Computed values

## V_O + N near the interface of a-Al₂O₃ on a-InGaZnO₄, 1.5 Å deep in a-InGaZnO₄, measured from interface 1
DFT (r2SCAN) results
remark: one site in one model; a nearby site is lower; a lower state of another sort isn't counted; a lower structure may be missing; the defect moves or rebonds away from this site; not checked against measurements
reaction energy for defect passivation using N₂ molecules as source or sink of atoms, Fermi level at the middle of the amorphous InGaZnO₄ band gap (exothermic negative): 1.62 eV
energy of reaction for passivation from NH₃ with 3/2 H₂ given off, Fermi energy at midgap of amorphous InGaZnO₄ (negative = exothermic): 2.61 eV

## V_O + N near the interface of a-HfO₂ on a-InGaZn₄O₇, 0.2 Å deep in a-HfO₂, measured from interface 1
hybrid DFT (HSE06) results
remark: one site in one model; the defect moves or rebonds away from this site; a lower structure may be missing; the passivant doesn't stay bonded at the defect; a nearby site is lower; a lower state of another sort isn't counted; includes a wider rearrangement of the stack; not checked against measurements
reaction energy for defect passivation using N₂ molecules as source or sink of atoms, Fermi level at the middle of the amorphous InGaZn₄O₇ band gap (exothermic negative): 0.87 eV
energy of reaction for passivation from NH₃ with 3/2 H₂ given off, Fermi energy at midgap of amorphous InGaZn₄O₇ (negative = exothermic): 1.99 eV

## O vacancy plus N close to the interface between orthorhombic-phase HfO₂(100) and amorphous SiO₂, d = 0.3 Å from interface 1, in the o-HfO₂ region
hybrid DFT (HSE06) results
remark: one site in one model; not checked against measurements
ΔE_pass vs. N₂ molecules (exothermic < 0), EF at midgap of o-HfO₂: 0.49 eV
passivation reaction energy (negative if exothermic) from NH3, releasing 3/2 H2 (Fermi level at mid-gap of orthorhombic HfO2): 1.60 eV